Calculated properties

Calculations on interstitial O in amorphous InGaZnO4 (at a site where it rests at charge 0 as a peroxide ion, with O bonded to Zn at 1.95 Å, Zn at 2.06 Å, and O bonded to Ga at 1.90 Å, In at 2.32 Å) with HSE06 (relaxed in HSE06) (remark: a learned potential made the glass; not checked against measurements, and a related check on crystals missed; the RPA puts such levels lower in energy; one site in one model) yield an E_CBM - E(0/2-) of 0.76 eV.